## FeCo2Ni (space group I-4m2)
DFT-r2SCAN results
magnetisation: 1.87 T
spin polarisation at Fermi level: -60 %

## Ba$_3$Sc$_2$P$_4$O$_{16}$ (space group P2$_1$/c)
DFT-r2SCAN results
mean Bader basin volume (Ba): 25.2 Å³
mean Bader basin volume (Sc): 8.4 Å³
mean Bader basin volume (P): 2.8 Å³
mean Bader basin volume (O): 15.7 Å³